DFT results

crystal  symmetry  functional  remark  total magnetic moment per atom [μ_B/atom]  experiment
Na7Co2O6  C2/c, #15  revPBE+D3  in its own antiferromagnetic order  0.0  -
CdCl2-type NiI2  R-3m, #166  r2SCAN+D3  in its own antiferromagnetic order  0.0  -
Mn3B4  Immm, #71  revPBE  -  0.3  -
Ni2TiAl  Fm-3m, #225  BLYP  -  0.0  -
BaFeF4  Cmc21  r2SCAN+D4  in its own antiferromagnetic order  0.0  -
CeB6  Pm-3m  revPBE+D3  in its own antiferromagnetic order  0.0  -
NbFeSb half-Heusler  -  optB88-vdW  -  0.0  -
hcp Ho  P63/mmc, #194  vdW-DF2  4f moments left out  0.0  saturation moment per atom = 10.34 μB (extrapolated to 0 K)
V6O13  C2/m  r2SCAN+U  -  0.2  -
CdI2-type CoBr2  -  r²SCAN  -  1.0  -
TlAgSe2  P-31m, #162  HSE  -  0.0  -
ScCo2  Fd-3m  MS2  -  0.4  -